Calculated properties

formula  symmetry  case  method  remark  result
Sn5S3Se2  C2/m  -  r2SCAN  -  ρ_calc 5.500 g cm⁻³; average nearest-neighbor distance ⟨dNN⟩ 2.890 Å; lattice parameter a 13.78 Å; unit cell dimension b 4.167 Å; unit-cell edge length c 10.23 Å; β (conventional cell) 119.4 degrees
MnRu4Ga3  R-3m  -  r2SCAN  not the ground state  ρ_calc 10.35 g cm⁻³; average nearest-neighbor distance ⟨dNN⟩ 2.566 Å; lattice parameter a 4.233 Å; unit-cell edge length c 20.73 Å; Ru-site bond distance averaged over the first neighbor shell 2.703 Å
Ta3Nb5Mo4  I4/mmm  -  r2SCAN  -  ρ_calc 11.25 g cm⁻³; average nearest-neighbor distance ⟨dNN⟩ 2.788 Å; lattice parameter a 4.573 Å; unit-cell edge length c 19.64 Å; mean Ta–neighbor distance (8 nearest neighbors) 2.846 Å; mean Nb–neighbor distance (8 nearest neighbors) 2.814 Å
Ag2ZnGeTe4  I-4  -  r2SCAN  -  ρ_calc 5.874 g cm⁻³; average nearest-neighbor distance ⟨dNN⟩ 2.667 Å; lattice parameter a 6.355 Å; unit-cell edge length c 12.10 Å; average distance from the Ag site to its 4 nearest neighbors 2.786 Å
CaRu2SiGe  I4mm  -  r2SCAN  -  ρ_calc 6.539 g cm⁻³; average nearest-neighbor distance ⟨dNN⟩ 2.539 Å; lattice parameter a 4.220 Å; unit-cell edge length c 9.783 Å; average distance from the Ru site to its 4 nearest neighbors 2.393 Å
MgZnO2  #156  (2,2) superlattice  r2SCAN  -  ρ_calc 4.271 g cm⁻³; average nearest-neighbor distance ⟨dNN⟩ 1.971 Å; lattice parameter a 3.259 Å; unit-cell edge length c 10.29 Å; mean Zn–neighbor distance (4 nearest neighbors) 1.981 Å; mean Mg–neighbor distance (4 nearest neighbors) 1.968 Å
Bi2Cl2I3Br  #1  -  r2SCAN+D3(BJ)  -  ρ_calc 4.998 g cm⁻³; average nearest-neighbor distance ⟨dNN⟩ 2.880 Å; lattice parameter a 7.156 Å; unit cell dimension b 7.202 Å; unit-cell edge length c 7.324 Å; average distance from the Bi site to its 6 nearest neighbors 2.936 Å
HfLuB4  #47  -  r2SCAN  -  ρ_calc 10.50 g cm⁻³; average nearest-neighbor distance ⟨dNN⟩ 2.062 Å; lattice parameter a 3.177 Å; unit cell dimension b 3.575 Å; unit-cell edge length c 5.524 Å; average distance from the Lu site to its 12 nearest neighbors 2.577 Å
Al4NP2As  #160  -  r2SCAN  -  ρ_calc 2.924 g cm⁻³; average nearest-neighbor distance ⟨dNN⟩ 2.202 Å; lattice parameter a 3.724 Å; Al-site bond distance averaged over the first neighbor shell 2.272 Å
YTlGeI6  #149  -  r2SCAN  -  ρ_calc 4.741 g cm⁻³; average nearest-neighbor distance ⟨dNN⟩ 3.067 Å; lattice parameter a 7.762 Å; unit-cell edge length c 7.567 Å; average distance from the I site to its 2 nearest neighbors 3.023 Å
LaLuCu2O2S2  P4mm  -  r2SCAN  -  ρ_calc 7.091 g cm⁻³; average nearest-neighbor distance ⟨dNN⟩ 2.304 Å; lattice parameter a 3.868 Å; unit-cell edge length c 8.405 Å; average distance from the S site to its 4 nearest neighbors 2.395 Å
K2SrLa3Ca6  #107  -  r2SCAN  -  ρ_calc 2.402 g cm⁻³; average nearest-neighbor distance ⟨dNN⟩ 3.842 Å; lattice parameter a 6.031 Å; unit-cell edge length c 31.28 Å; mean K–neighbor distance (14 nearest neighbors) 4.547 Å
Ga3Al2N3P2  R3m  -  r2SCAN  -  ρ_calc 4.240 g cm⁻³; average nearest-neighbor distance ⟨dNN⟩ 2.002 Å; lattice parameter a 3.420 Å; unit-cell edge length c 42.59 Å; average distance from the P site to its 4 nearest neighbors 2.259 Å
MgPb3Sn2Te6  P3m1  -  r2SCAN  -  ρ_calc 6.997 g cm⁻³; average nearest-neighbor distance ⟨dNN⟩ 3.168 Å; lattice parameter a 4.510 Å; unit-cell edge length c 22.22 Å; average distance from the Te site to its 6 nearest neighbors 3.197 Å
Zr6InSi  #200  -  r2SCAN  -  ρ_calc 6.718 g cm⁻³; average nearest-neighbor distance ⟨dNN⟩ 2.825 Å; lattice parameter a 5.546 Å; average distance from the Si site to its 12 nearest neighbors 3.092 Å
GeCu  #194  -  r2SCAN  -  ρ_calc 7.425 g cm⁻³; average nearest-neighbor distance ⟨dNN⟩ 2.472 Å; lattice parameter a 3.801 Å; unit-cell edge length c 4.868 Å; average distance from the Ge site to its 6 nearest neighbors 2.509 Å